Calculated properties

According to hybrid DFT (HSE06), CdCu₂GeTe₂S₂ (C2) has a calculated smallest direct gap of 1.09 eV and a calculated E_gap with SO coupling of 1.01 eV. At the DFT (r2SCAN) level, ScTi2VC4 (Cmmm) shows a shear modulus of 179 GPa and a modulus of elasticity of 434 GPa. At the r²SCAN+rVV10 level, Co₆FeMn (Amm2) shows a magnetic moment of 2.22 μB per atom. According to DFT (r2SCAN), the (001) surface of stannite CuZn2InS4 (I-42m) has a surface energy γ of 0.74 J/m2. According to DFT (r2SCAN), the Eu₃Ge₅(213̄0) surface (P6̄2m) has a surface energy γ of 0.81 J/m2. At the DFT (r2SCAN) level, Ba4Ga2O7 (P21/c) shows a magnetic moment of 0.00 μB per atom. According to r²SCAN+rVV10, Sn4Se4Br (I4/m) has a ΔE_f of -0.47 eV/atom. According to DFT (r2SCAN), the Ti₃HfN(2 1 1) surface (Pmn2₁) has a surface energy γ of 2.22 J/m2. According to r²SCAN+rVV10, the Pd₄Te₃Br₄(0 1 1) surface (P1̄) has an electron affinity χ from a semilocal functional of 5.20 eV and an ionisation potential from a semi-local functional of 5.96 eV. According to DFT (r2SCAN), the wurtzite magnesium selenide(101̄0) surface (P6₃mc) has an ionization potential of 6.42 eV. At the r²SCAN+rVV10 level, Ba₃SbAs (P2₁/c) shows a shear modulus of 13 GPa and a modulus of elasticity of 34 GPa. According to DFT (r2SCAN), NbTi₈AlCa₁₀Si₁₀O₅₀ (P1̄) has a bulk modulus K of 134 GPa.